Computed values

crystal	system	method	remark	grafting energy per molecule from the vapour onto the ungrafted surface (favourable when negative) [eV]
bare (001) surface of the monoclinic polymorph of HfO2	ordered monolayer of the carboxylic acid C3H6O2 (R-COOH → RCOO* + H*, R = ethyl, H* on a surface anion), Γ = 2.53 molecules nm⁻², 2/cell	BEEF-vdW on rev-vdW-DF2 geometries	not checked against measurements; includes a rearrangement of the surface	-2.20